Simulation summary

| formula | system | method | remark | O 1s binding energy shift without final-state effects, relative to the O average in the defect-free film [eV] | O 1s binding energy shift in the initial-state approximation, relative to the same atom without the defect [eV] |
|---|---|---|---|---|---|
| amorphous InZnO_x (In/Zn = 1/3) | O atom (of a hydroxyl; neighbours Zn at 2.04 Å (which has 5 O), Zn at 2.10 Å (4 O), In at 2.32 Å (6 O); H at 0.970 Å; 0.97 Å from the defect) at interstitial H (charge +1; as a hydroxyl; nearest metals Zn at 2.4 Å, Zn at 2.4 Å, Zn at 2.4 Å, In at 2.5 Å and In at 2.7 Å) | r²SCAN | not checked against measurements; a learned potential made the glass; without the cell's charged background, about 0.2 eV higher per unit of positive charge; with the core hole its sign may differ | 0.78 | 1.31 |
| a-InGaZnO4 model prepared by cooling at 270 K/ps | O atom (bonded to 2 In and 1 Zn; 3.61 Å from the defect) at an O vacancy holding two H (charge 0; as two H on metals; the missing O was bonded to 2 In and 1 Ga; nearest metals Ga at 1.8 Å, In at 2.3 Å, Zn at 2.8 Å, In at 2.9 Å and Zn at 3.5 Å) | r²SCAN | not checked against measurements; a learned potential made the glass; includes a lasting rearrangement of the glass; with the core hole its sign may differ | -0.66 | -0.17 |
| a-InGaZnO (In:Ga:Zn = 2:1:2) | O atom (bonded to 2 In, 1 Ga and 1 Zn; 3.67 Å from the defect) at interstitial H (charge -1; as a hydroxyl; nearest metals Ga at 2.3 Å, In at 2.4 Å, In at 2.6 Å, Zn at 2.7 Å and In at 2.9 Å) | r²SCAN | not checked against measurements; a learned potential made the glass; metals trap two of the electrons, and in HSE06 such forms are almost never as stable as charge +1; without the cell's charged background, about 0.2 eV higher per unit of positive charge; with the core hole its sign may differ | 0.21 | -0.28 |
| amorphous In-Ga-Zn oxide (In:Ga:Zn = 1:1:4) | O atom (bonded to 2 Ga and 1 Zn; 3.82 Å from the defect) (the higher in shift of 2 such) at interstitial H (charge +1; as a hydroxyl; nearest metals Zn at 2.3 Å, Zn at 2.5 Å, Zn at 2.5 Å, In at 2.6 Å and Ga at 2.7 Å) | r²SCAN | not checked against measurements; a learned potential made the glass; without the cell's charged background, about 0.2 eV higher per unit of positive charge; with the core hole its sign may differ | 0.38 | 0.10 |
| amorphous InGaO_x (In/Ga = 3/1) | O atom (bonded to 2 In and 1 Ga; 2.52 Å from the defect) at an O vacancy holding one H (charge -1; as H on metal; the missing O was bonded to 1 In and 2 Ga; nearest metals Ga at 1.7 Å, Ga at 1.9 Å, In at 2.0 Å, In at 3.2 Å and Ga at 3.2 Å) | r²SCAN | not checked against measurements; a learned potential made the glass; it may ionize in a larger cell; metals trap two of the electrons, and in HSE06 such forms are almost never as stable as charge +1; without the cell's charged background, about 0.2 eV higher per unit of positive charge; with the core hole its sign may differ | -0.11 | -0.02 |
| a-InGaZnO (In:Ga:Zn = 10:1:1) | O atom (bonded to 3 In and 1 Zn; 3.58 Å from the defect) at an O vacancy holding one H (charge -1; as H on metal; the missing O was bonded to 2 In and 1 Ga; nearest metals Ga at 2.0 Å, In at 2.7 Å, In at 3.0 Å, In at 3.1 Å and In at 3.4 Å) | r²SCAN | not checked against measurements; a learned potential made the glass; it may ionize in a larger cell; metals trap two of the electrons, and in HSE06 such forms are almost never as stable as charge +1; includes a lasting rearrangement of the glass; without the cell's charged background, about 0.2 eV higher per unit of positive charge; with the core hole its sign may differ | -0.09 | -0.13 |
| a-InGaZnO (In:Ga:Zn = 3:1:2) | O atom (bonded to 2 In and 1 Zn; to 2 In and 2 Zn without the defect; 3.55 Å from the defect) at an O vacancy (charge +2; the missing O was bonded to 1 In and 2 Zn; nearest metals Zn at 2.2 Å, In at 2.6 Å, Zn at 2.9 Å, Zn at 3.2 Å and In at 3.2 Å) | r²SCAN | not checked against measurements; a learned potential made the glass; without the cell's charged background, about 0.2 eV higher per unit of positive charge; with the core hole its sign may differ | -0.23 | -0.41 |
| a-InGaZnO (In:Ga:Zn = 1:1:2) | O atom (bonded to 2 Ga and 1 Zn; 3.99 Å from the defect) at interstitial H (charge -1; as a hydroxyl; nearest metals Ga at 2.3 Å, Zn at 2.4 Å, Zn at 2.5 Å, Zn at 2.5 Å and In at 3.1 Å) | r²SCAN | not checked against measurements; a learned potential made the glass; it may ionize in a larger cell; metals trap two of the electrons, and in HSE06 such forms are almost never as stable as charge +1; without the cell's charged background, about 0.2 eV higher per unit of positive charge; with the core hole its sign may differ | -0.12 | 0.12 |
| amorphous In2O3 | O atom (bonded to 4 In; 3.14 Å from the defect) at an O vacancy (charge 0; the missing O was bonded to 3 In; nearest metals In at 1.9 Å, In at 2.4 Å, In at 3.1 Å, In at 3.7 Å and In at 3.8 Å) | r²SCAN | not checked against measurements; a learned potential made the glass; the structure isn't a minimum in HSE06; it may ionize in a larger cell; includes a lasting rearrangement of the glass; with the core hole its sign may differ | 0.23 | 0.19 |
| a-InGaZnO (In:Ga:Zn = 2:1:1) | O atom (bonded to 2 In and 1 Zn; 3.39 Å from the defect) (the lower in shift of 2 such) at an O vacancy (charge +2; the missing O was bonded to 4 In; nearest metals In at 2.1 Å, In at 2.2 Å, In at 2.6 Å, In at 2.9 Å and In at 3.5 Å) | r²SCAN | not checked against measurements; a learned potential made the glass; without the cell's charged background, about 0.2 eV higher per unit of positive charge; with the core hole its sign may differ | -0.17 | 0.11 |
| amorphous Ga-Zn oxide (Ga:Zn = 2:1) | O atom (bonded to 2 Ga and 1 Zn; 3.71 Å from the defect) at interstitial H (charge -1; as a hydroxyl; nearest metals Ga at 2.4 Å, Ga at 2.4 Å, Ga at 2.5 Å, Ga at 2.5 Å and Ga at 2.6 Å) | r²SCAN | not checked against measurements; a learned potential made the glass; metals trap two of the electrons, and in HSE06 such forms are almost never as stable as charge +1; without the cell's charged background, about 0.2 eV higher per unit of positive charge; with the core hole its sign may differ | 0.22 | -0.03 |
| a-InGaZnO (In:Ga:Zn = 1:3:2) | O atom (bonded to 2 In and 1 Ga; 3.47 Å from the defect) at interstitial H (charge +1; as a hydroxyl; nearest metals Ga at 2.4 Å, Ga at 2.5 Å, Ga at 2.5 Å, Ga at 2.7 Å and In at 3.2 Å) | r²SCAN | not checked against measurements; a learned potential made the glass; without the cell's charged background, about 0.2 eV higher per unit of positive charge; with the core hole its sign may differ | -0.46 | 0.18 |